Simulation summary

1. orthorhombic HfO$_2$ (space group Pbca, antipolar), film constrained in plane to the (011) net of the polar phase, biaxially strained by +3%, in its own energetically favored orientation: DFT-r2SCAN (remark: not checked against measurements) energy above the polar Pca2_1 film 12.9 meV per formula unit
2. COH* -> CO* + H* on PtSi(011) with Si termination, in the b < a < c setting: rev-vdW-DF2 (remark: this method missed its lab check; the surface itself rearranges) forward activation barrier from the adsorbed reactant 0.54 eV
3. hydrogen atom transfer from adsorbed cyclo[CH$_2$CH$_2$CHCHCH] to the Al/Co-terminated CoAl(110) surface to leave adsorbed cyclopentadiene: RPBE//rev-vdW-DF2 forward activation barrier from the adsorbed reactant 0.52 eV
4. OH-terminated α-cristobalite SiO$_2$(101) with 4.9 single Si-OH groups per nm², band of the skeletal bend at N bonded to two C and Mo (mixed with the skeletal bend at Mo bonded to three N and O; one mode per cell) at the reacting site after the step O-H* + Mo(NtBu)2(NMe2)2 → O-Mo(NtBu)2(NMe2)* + HNMe2, computational cell 1.6 nm² in area: r2SCAN+rVV10 (remark: not checked against measurements; the product may have lower forms) per-cell infrared absorption intensity for light polarized normal to the surface 0.1 km/mol
5. gas-phase dissociative attachment (e + B(NCO)$_3$ → NCO⁻ + B(NCO)$_2$): r2SCAN-D4//ωB97X-D3(BJ) (remark: not checked against measurements) thermochemical threshold at 0 K 2.03 eV
6. Ti(OiPr)4 adsorbed on bare InP(110), molecular adsorption, coverage 0.51 nm⁻²: r2SCAN+rVV10 net atoms-in-molecules (Bader) charge on the adsorbate -0.06 e, change in vacuum level on adsorption -0.93 eV
7. unmodified copper (111), ordered monolayer of the phosphonic acid C10H6F17O3P (R-PO(OH)2 → RPO3H* + ½ H2, R = 1H,1H,2H,2H-perfluorodecyl), 3.04 molecules per square nanometre, with 1 in the computational cell: BEEF-vdW on rev-vdW-DF2 geometries (remark: this kind of calculation missed its lab check; such changes were mostly too negative) ΔWF upon coating 0.34 eV
8. amorphous InGaZnO4 of low density (5.24 g/cm³), In atom (bonded to 5 O; 3.08 Å from the defect) at interstitial H (charge -1; as H on metal; nearest metals Zn at 1.8 Å, In at 1.9 Å, In at 2.8 Å, Ga at 2.8 Å and In at 3.1 Å): HSE06 on r2SCAN geometries (remark: such values missed their lab check, which had only other elements; a learned potential made the glass; usually not the lowest form at this charge) C_Q(¹¹⁵In) -238 MHz
9. β-Si3N4 (space group P63/m), interstitial Ti, charge +1, spin 3/2, about S6 symmetry, nucleus: Si with 4 N at 1.71 to 1.76 Å, 2.82 Å from the atom with the most spin, mean of 6 alike: PBEsol on HSE06 geometries spin-up minus spin-down electron count in the atom's Voronoi cell 0.033 electrons
10. carbon (space group Fd$\bar{3}$m), recoiling C atom, 4-fold coordinated by C, 184 atoms in the cell, 0 K, knock-on direction ≈3° from [$\bar{1}$$\bar{1}$$\bar{1}$] and 69° from an outward bond vector, C atom 4.6 Å ahead and 0.2 Å off that line, one run with recoil energy 32.6 eV: r2SCAN molecular dynamics ΔE$_{pot}$ at 2.46 fs (relative to the pristine crystal) 4.60 eV, ΔE$_{pot}$ at 3.47 fs (relative to the pristine crystal) 7.61 eV, ΔE$_{pot}$ at 5.06 fs (relative to the pristine crystal) 12.56 eV, ΔE$_{pot}$ at 7.44 fs (relative to the pristine crystal) 19.33 eV, ΔE$_{pot}$ at 11.22 fs (relative to the pristine crystal) 25.07 eV, ΔE$_{pot}$ at 16.89 fs (relative to the pristine crystal) 26.56 eV
11. adsorbed SiH$_3$ layer on the Si-terminated (210) surface of TiSi (lattice constants b < c < a), slab area 0.97 × 10⁻¹⁴ cm² per cell: r2SCAN+rVV10//rev-vdW-DF2 (remark: not checked against measurements; at best metastable in rev-vdW-DF2) ΔE$_f$ per adsorbate at 7.2 nm^-2 vs. SiH$_4$(g) and H$_2$(g), mean -0.61 eV
12. SiH(GeH$_3$)$_2$-H + OH⁻ (aqueous Si-H cleavage, SiGe cluster model), explicit solvation by 3 further H2O, 1 mol dm⁻³ etchant, by an associative mechanism: ωB97M-V/SMD//B3LYP-D4 (remark: this method missed its lab check; the change with temperature is unreliable) overall free-energy barrier ΔG‡ (80 °C, largest climb from the reactants or any earlier minimum) 81.9 kJ mol⁻¹, log₁₀(k$_{TST}$/s⁻¹) per bond (80 °C, [etchant] = 1 M) 0.7
13. the gas-phase reaction MoCl5 + Si(NH2)4 → Mo(NH2)Cl4 + SiCl(NH2)3, second reactant: a molecular model of an amino group; surface modeled: silicon nitride: ωB97X-D3(BJ) entropy of activation at 298 K with respect to the free reactants (doublet channel, 1 bar standard state) -196.5 J/(mol K), ΔZPE‡ (doublet, relative to separated reactants) 7.7 kJ mol⁻¹
14. amorphous Ga-Zn oxide (Ga:Zn = 1:2), O atom (neighbours Zn at 1.92 Å (which has 4 O), Zn at 1.96 Å (5 O), Zn at 1.97 Å (4 O), Ga at 2.21 Å (4 O); 2.95 Å from the defect) at an O vacancy (charge +1; the missing O was bonded to 1 Ga and 2 Zn; nearest metals Ga at 1.7 Å, Zn at 1.9 Å, Zn at 2.3 Å, Ga at 3.0 Å and Ga at 3.5 Å): HSE06 on r2SCAN geometries (remark: not checked against measurements; a learned potential made the glass; this form is never the stable one in HSE06) ¹⁷O isotropic hyperfine coupling constant -53.4 MHz, principal ¹⁷O HFCC (smallest in magnitude) -42.8 MHz, intermediate-magnitude principal value of the ¹⁷O hyperfine tensor -43.0 MHz, principal ¹⁷O HFCC (largest in magnitude) -74.5 MHz
15. cubic SrTiO3 (space group Pm-3m), In on Sr's site: DFT-r2SCAN net atomic charge of In from Bader analysis, defect charge state +1 1.95 e, net atomic charge of In from Bader analysis, defect charge state -1 0.83 e
16. 4H-carborundum, Au interstitial defect, net magnetization 0 μB (q = +1), 1 μB (q = 0), metastable geometry for q = +1: HISS (remark: one charge is never the lowest (negative U); such values missed their lab check) E(q = +1, R$_{eq}$ of q = 0) − E(q = +1, R$_{eq}$ of q = +1) 0.78 eV, Huang–Rhys S of the final charge state +1 after a vertical transition at the geometry of charge state 0 30, effective phonon frequency ħΩ for charge state +1 in the +1/0 configuration coordinate diagram 23 meV, E(q = 0, R$_{eq}$ of q = +1) − E(q = 0, R$_{eq}$ of q = 0) 0.82 eV, Huang–Rhys S of the final charge state 0 after a vertical transition at the geometry of charge state +1 31, effective phonon frequency ħΩ for charge state 0 in the +1/0 configuration coordinate diagram 24 meV